Simulation summary

compound  symmetry  system  functional  remark  result
beta-Ga2O3  -  Tc incorporated on the Ga sublattice, in its lowest form at each charge  DD-r2SCAN  not checked against measurements  charge-state transition level (+/0) referenced to the VBM 4.31 eV; ∂(ε(+1/0) − E_VBM)/∂P 7 meV/GPa; ∂(E_CBM − ε(+1/0))/∂P 38 meV/GPa
reaction Al(CH3)2(Cp)* → Al(CH3)2* + (Cp)* on Al/Co-terminated CoAl(110)  -  -  harmonic transition-state theory on RPBE//rev-vdW-DF2  a lower path, on which other bonds change too, may exist; further bonds break past the saddle; the reactant is unbound in this method, so this means little  log10(k_1/s⁻¹), forward step, T = 200 °C 10.8; log10(k_1/s⁻¹), forward step, T = 300 °C 11.1; log10(k_1/s⁻¹), forward step, T = 400 °C 11.3
Ru(0001)-p(2×2)-O (θ = 1/4, hcp sites)  -  surface Ru atom (bonded to 9 Ru, and to 2 O of the adsorbate; 1.1 Å below the adsorbate-free surface's top heavy atom) beside reacted O2 (split into 2 × O (on Ru)), at a coverage of 0.99/nm²  r2SCAN+rVV10  other products may be lower  shortest Ru-Ru bond distance 2.64 Å; Ru-Ru bond length (max) 2.74 Å; d(Ru–O_ads) 2.01 Å
the gas-phase oxidative addition Ir(CH2CHCH2)(CO)2 + Si2H6 → Ir(CH2CHCH2)(SiH3)2(CO)2  -  -  PBE0-D3(BJ)//ωB97X-D3(BJ)  the same calculation in ωB97M-V missed its lab check on activation energies  enthalpy of activation at 298 K (singlet pathway, from separated reactants) 19.1 kJ mol⁻¹
the gas-phase dissociation Hacnac⁻ → CH3NHC(CH3)CHCO + CH3⁻  -  parent molecule: 4-methylamino-3-penten-2-one  ωB97M-V//ωB97X-D3(BJ)  not checked against measurements; more diffuse functions might bind the anion more; the ion is at best metastable; a dipole-bound anion wouldn't show in this basis  E_diss at 0 K 3.19 eV
[Ru(CH3O3S)(H2O)5]²⁺ dissolved in water  -  octahedral, doublet, ligand bound by 1 sulfuryl O; ligand, in any protonation state: methanesulfonate  B3LYP-D4/C-PCM with no outer waters  -  highest vibrational wavenumber in the harmonic approximation 3778 cm^-1
Si–Si bond scission by OH⁻ in water for the silicon model cluster Si(SiH3)2(OH)–SiH3  -  associative pathway, 3 additional explicit waters, etchant concentration 1 mol/L  LC-ωPBE-D3(BJ)/SMD//B3LYP-D4  this method missed its lab check; the change with temperature is unreliable  log10 of the Eyring rate constant per bond (s⁻¹) at 80 °C and 1 M etchant 3.9
WC  P-6m2, #187  structure type WC, shear plane (10-10), shear direction [-12-10], other σ_ij = 0  r2SCAN meta-GGA  -  shear modulus G at small strain 247 GPa
gaseous SnCl4(SMe2)  -  name: tetrachloro(dimethyl sulfide)tin  ωB97M-V without VV10//ωB97X-D3(BJ)  -  electric dipole moment 6.26 D
oxygen vacancy in amorphous In–Ga–Zn–O (In:Ga:Zn = 3:2:1)  -  mean of O bonded to 2 In and 1 Zn  r2SCAN meta-GGA  a learned potential made the glass; not checked against measurements  ΔE relative to the O-site average, q = +2 0.08 eV
half-monolayer (2×1) phase of O in triply coordinated sites on Mo(110)  -  C atom (bonded to O and 2 C, and to Mo of the surface) of intact adsorbed hexafluoroacetylacetone (enol), at a coverage of 0.89/nm²  r2SCAN ΔSCF on r2SCAN+rVV10 geometries  not checked against measurements; at best metastable, as a reacted form is lower  core-level C 1s binding-energy shift (relative to C bonded to O and 2 C in gaseous Hhfac, 1.31, 1.36 and 1.52 Å from its heavy neighbours, after adding the adsorbate-free surface's work function) -3.49 eV; initial-state part of the C 1s shift (relative to C bonded to O and 2 C in gaseous Hhfac, 1.31, 1.36 and 1.52 Å from its heavy neighbours, after adding the adsorbate-free surface's work function) -0.87 eV; final-state (screening) part of the C 1s shift (relative to C bonded to O and 2 C in gaseous Hhfac, 1.31, 1.36 and 1.52 Å from its heavy neighbours, after adding the adsorbate-free surface's work function) -2.62 eV
a free-standing (110) film of 8 cation layers cut from polar orthorhombic (Pca21) Hf0.5Zr0.5O2  -  polar axis c, Hf and Zr in alternate planes, with 1 H2O taken up on each face per 37 Å² cell  r2SCAN+rVV10  not checked against measurements; sensitive to the arrangement of H; the k-mesh can miss a band edge  EA (bulk band edge, mean of both faces) 1.85 eV
YNi2P2  I4/mmm, #139  geometry optimized at the r²SCAN level  r2SCAN with spin–orbit coupling + Boltzmann transport with a constant mean free path  the same calculation in r2SCAN missed its lab check  single-band carrier concentration at 295 K from the absolute value of the mean R_H 2.13 ×10²² cm⁻³; ratio of Hall mobility to mean free path (in nm) at 295 K 1.87 cm²/Vs
the reaction SiBr3N(CH3)2* → SiBr2N(CH3)2* + Br* on Si-terminated NbSi2(10-12)  -  -  harmonic transition-state theory on r2SCAN+rVV10//rev-vdW-DF2  the same calculation in rev-vdW-DF2 missed its lab check on barriers  log10(k_1/s⁻¹), forward step, T = 200 °C 8.6; log10(k_1/s⁻¹), forward step, T = 300 °C 9.4; log10(k_1/s⁻¹), forward step, T = 400 °C 10.0; log10 of the backward rate constant in site⁻¹ s⁻¹ at 300 °C and unit coverages -5.5; log10 of the reactive sticking coefficient at 300 °C -2.4
cleavage of the P(SH)2–SH bond in gas-phase P(SH)3  -  -  r2SCAN-D4//ωB97X-D3(BJ)  not checked against measurements  bond cleavage energy at 0 K 2.47 eV
InN  P63mc, #186  tin on the indium site at the (10-10) inversion domain boundary (IDB*), defect charge of +1  r2SCAN meta-GGA  not checked against measurements  ΔE_seg (site adjacent to the fault plane, nearest position, negative = segregation favored) 0.034 eV; ΔE_seg (most favorable site near the fault, negative = segregation favored) -0.095 eV
a-SiO2 with an OH site density of 4.1 sites/nm²  -  reaction O-[C5H13O2Si]* + HfCp(NMe2)3 → O-Hf(C5H5)(NMe2)2* + [C5H13O2Si]NMe2 (HfCp(NMe2)3 = (cyclopentadienyl)tris(dimethylamido)hafnium) at a full inhibitor layer of trimethoxy(propyl)silane (bound by Si(nPr)(OMe)3 + H* → SiC5H13O2* + CH4O; 2.8 per nm²), cell footprint 1.45 nm², gas pressure set to 10 Pa  transition-state theory on r2SCAN+rVV10  not checked against measurements; from a constrained structure, not a true saddle; one patch of a glass that a learned potential made; the final products' energy is unknown; the slab has a lower form; with estimated vibrations  log₁₀ of the net reaction rate per surface site (s⁻¹) at 150 °C, side reactions ignored -48.7; log₁₀ of the net reaction rate per surface site (s⁻¹) at 250 °C, side reactions ignored -40.4; log₁₀ of the net reaction rate per surface site (s⁻¹) at 350 °C, side reactions ignored -34.7
GaCl3 on clean TiN(100)  -  molecular adsorption, coverage 0.86 nm⁻²  r2SCAN+rVV10  partly dissociated, with a bond stretched by over 18%; at best metastable, as a reacted form is lower in r2SCAN+rVV10  Q_Bader(adsorbate), net -1.36 e; adsorbate-induced work function change 1.60 eV
gaseous SiH(NHMe2)  -  name: (dimethylamine)hydridosilicon  ωB97M-V//ωB97X-D3(BJ)  not checked against measurements  adiabatic electron affinity EA_ad (anion fragments into a weakly bound complex) 0.14 eV
hydroxylated monoclinic HfO2 (-111) facet with 2.3 terminal OH and 2.3 μ-OH groups per nm²  -  F atom (in F4HMoO; bonded to Mo, and to Hf of the surface; one of 2 alike) of the adsorbed product of the step O-MoF5* + H2O → O-MoF4(OH)* + HF (earlier: MoF6 binds at O-H and loses F as HF), at a coverage of 0.76/nm²  PBEsol ΔSCF on r2SCAN+rVV10 geometries  its lab check passed, but had no case like this; the product may have lower forms  F 1s core-level binding energy (CLBE, from the surface's pre-adsorption vacuum level, aligned to one measured peak) 690.10 eV
Zr  P63/mmc, #194  O_i migration, direction of slowest transport, nearly the same in all directions  r2SCAN+rVV10 + harmonic transition-state theory on rescaled r2SCAN geometries and vibrations  the same calculation in r2SCAN missed its lab check on diffusivities  log₁₀ D (D in m²/s) at 100 °C -34.4; log₁₀ D (D in m²/s) at 400 °C -21.8; log₁₀ D (D in m²/s) at 800 °C -16.0; apparent activation energy of the diffusion coefficient at 400 °C 2.09 eV; common logarithm of the diffusion frequency factor D₀ in m²/s at 400 °C -6.1
gas-phase dissociative electron attachment e⁻ + WF5(OSiMe3) → WF4(OSiMe3)⁻ + F  -  -  r2SCAN-D4//ωB97X-D3(BJ)  not checked against measurements; a ground state's spin is unsure  minimum energy thermochemically required for the reaction at 0 K 3.97 eV
MoF(NH2)⁺ + F + 2e⁻ channel in electron ionization of gaseous MoF2(NH2)  -  -  r2SCAN-D4//ωB97X-D3(BJ)  not checked against measurements  minimum energy thermochemically required for the reaction at 0 K 13.16 eV
O interstitial in amorphous In2O3  -  at a site where it rests at charge 0 as a peroxide ion, with O bonded to In at 2.18 Å, In at 2.49 Å, In at 2.54 Å, and O bonded to In at 2.11 Å, In at 2.36 Å, In at 2.45 Å  HSE06 (relaxed in HSE06)  a learned potential made the glass; not checked against measurements, and a related check on crystals missed; the RPA puts such levels lower in energy; one site in one model  charge-state transition level (0/2−) under the CBM 0.98 eV